Mg2Rh4Ga3 (C2/m) / DFT-r2SCAN / V/N: 14.7 Å3/atom
AlSiP3 (#62) / DFT-r2SCAN / compression modulus: 92 GPa
ZnCrVO4 (#74) / r2SCAN+U / dE_g/dP: -9.3 meV/GPa / calculated dE_g/d ln V: 1.81 eV / calculated aV (lowest direct gap): 1.24 eV / logarithmic volume derivative of the magnetic moment: 0.23 / K: 194 GPa
LuCr4Am3O12 (#6) / r2SCAN+U / net magnetization: 0.00 μB/atom
Sr8AuZn2 (#2) / DFT-r2SCAN / V/N: 45.0 Å3/atom
La3Ag2Al (#164) / DFT-r2SCAN / worst-axis resistivity scaling figure of merit ρ0 × λ: 26.9 ×10⁻¹⁶ Ω m² / transport spin polarization Pt: -10 %
Sc2Pt3In (#164) / DFT-r2SCAN / compression modulus: 152 GPa
Au2Al2SeS3 (#5) / DFT-r2SCAN / V/N: 21.9 Å3/atom